DFT results

Hf1 Mo4 Ta5 [P4/mmm, No. 123], (110) surface, slab thickness = 9.1 Å by HSE → computed bandgap 0.0 eV
Ag2 Ir1 Zn5 [C2/m, No. 12], iron dopant on an iridium site, 1 out of 4 by r2SCAN+rVV10 → density of states within about 0.4 eV of the Fermi energy 0.287 states/eV per atom, spin polarization near EF -1.76 %, maximum site-projected spin moment 2.727 μ_B
Ga1 Rh4 Ti1 Zn2 [P4/mmm, No. 123], neutral zinc vacancy (site 2 of 2), 32-atom host supercell by r²SCAN → average outward movement of the atoms coordinating the defect site -0.025 angstrom, maximum host-atom displacement 0.040 angstrom
Ta2VC2Si [I4mm], neutral Si vacancy, 30-atom cell by GGA-PBEsol → density of states within about 0.4 eV of the Fermi energy 0.418 states/eV per atom
O2 Ru1 [P42/mnm, No. 136], (100) surface, slab thickness = 6.7 Å by GGA-PBEsol → density of states within about 0.2 eV of the Fermi energy 0.686 states/eV per atom
Ca5 Pt2 [P-1, No. 2], yttrium dopant on a calcium site (10-fold site), 1 out of 20 by GGA-PBEsol → density of states within about 0.4 eV of the Fermi energy 0.586 states/eV per atom
Au7 Pt1 [Fm-3m, No. 225], neutral platinum vacancy, Au-rich environment, 32 atoms per supercell by GGA-PBEsol → defect formation enthalpy ΔHf 0.9 eV
Ag3 O8 Pd1 Sc3 [C2/m, No. 12], neutral scandium vacancy (site 2 of 2), 30-atom host supercell by GGA-PBEsol (remark: doubtful: the cell isn't fully relaxed) → total magnetization of the cell 1.411 μ_B, maximum site-projected spin moment 0.471 μ_B
Ti2PtAl3 [P63/mmc] by HSE → computed bandgap 0.0 eV
Ni3 Pt4 W2 [C2/m, No. 12], (100) surface, slab thickness = 8.1 Å by GGA-PBEsol → density of states within about 0.2 eV of the Fermi energy 0.859 states/eV per atom
Ba1 Ca8 Sr4 [C2/m, No. 12], (110) surface, slab thickness = 5.2 Å by GGA-PBEsol → E_surf 0.5 J m⁻²
Ca1 Cl1 O2 Y1 [C2/m, No. 12], (010) surface, slab thickness = 7.9 Å by HSE → ionisation energy 6.2 eV
Ag1 Au1 Ga1 Sc1 [F-43m, No. 216] by vdW-DF (remark: doubtful: it includes the strain energy of another functional's geometry) → formation enthalpy -0.4 eV atom⁻¹
RhNi3 [Pm-3m] by MS-B86bl → density of states within about 0.2 eV of the Fermi energy 1.273 states/eV per atom, average vF 2.946 10⁵ m/s, spin polarization near EF -50.61 %, maximum site-projected spin moment 0.855 μ_B
Ir3 Ni1 Sc4 [I4/mmm, No. 139], ruthenium dopant on an iridium site (site 1 of 2), 1 out of 12 by LDA → density of states within about 0.4 eV of the Fermi energy 0.442 states/eV per atom
CuAgSb2 [Pm] by HSEsol → computed bandgap 0.0 eV
Rb4 Se1 Te1 [R-3m, No. 166], neutral rubidium vacancy (4-fold site), 24-atom host supercell by r²SCAN → average outward movement of the atoms coordinating the defect site 0.098 angstrom, maximum host-atom displacement 0.211 angstrom
VPd2NiGe2 [P-4m2], (001) surface, 19.9 Å film by GGA-PBEsol → E_surf 1.0 J m⁻²
Co1 Ni5 Pd2 [Immm, No. 71] by EAM (force field) (remark: without LO-TO splitting) → highest Γ-point phonon frequency 301 cm⁻¹
Al4 Ga3 N7 [C2/m, No. 12], neutral aluminum vacancy (site 2 of 2), supercell size: 42 atoms, reference: pure elements by PET-OMat-S (machine-learned potential) → defect formation enthalpy ΔHf 6.7 eV
Lu1 O8 Si2 Ta1 [I-4m2, No. 119], neutral oxygen vacancy (site 1 of 2), 36-atom host supercell by DD-r2SCANH+SOC → computed widest band gap in the vicinity of the Fermi level 3.779 eV, computed HOMO-LUMO energy gap ΔEHL 3.779 eV
Ag2 Au9 Sr3 [C2/m, No. 12], nickel dopant on a gold site (8-fold site), 1 out of 18 by GGA-PBEsol → density of states within about 0.4 eV of the Fermi energy 0.346 states/eV per atom
Cd1 Mg1 O4 Zn2 [Pmm2, No. 25], neutral oxygen vacancy (next to 2 Mg and 2 Zn), supercell size: 32 atoms, reference: pure elements by SevenNet-l3i5 (machine-learned potential) → defect formation enthalpy ΔHf 5.0 eV
Ti6CuZn [P4/mmm], neutral Ti-on-Cu antisite, 32-atom cell, from the pure elements by HSE (remark: doubtful: it includes the strain energy of another functional's geometry) → defect formation enthalpy ΔHf 0.0 eV